Q: What does PBEsol give for an adsorbed Ni atom on Si-terminated NiSi(011) (MnP type) (ideal bulk truncation, energetically most favorable termination) (remark: the same calculation in r2SCAN missed its lab check on pure metals' adatoms)?
A: The migration barrier along [100] is 1.05 eV, the sum of formation and migration energies for diffusion along [100], stoichiometric composition at 300 °C is 2.14 eV, the migration energy E_m for motion across [100] is 0.72 eV and the Q_⊥ (E_f + E_m) for diffusion perpendicular to [100], stoichiometric crystal at 300 °C is 1.81 eV.

Q: What does B2GP-PLYP-D3(BJ)//ωB97X-D3(BJ) give for the gas-phase dissociative ionization e⁻ + BCl(NMe2) → B(NMe2)⁺ + Cl + 2 e⁻ (remark: not checked against measurements)?
A: The thermochemical threshold E_th(0 K) is 11.99 eV.

Task: estimate the RPBE//rev-vdW-DF2 result for the reaction Si2H6* + I* → SiH3SiH2* + HI* on Si-terminated NbSi2(10-12) (remark: not checked against measurements).
Answer: reaction energy with each species adsorbed separately 0.84 eV

Task: estimate the RPBE//rev-vdW-DF2 result for the reaction CH3NHCH* → CH3NHC* + H* on Rh(111) (remark: not checked against measurements).
Answer: reaction energy with each species adsorbed separately -0.59 eV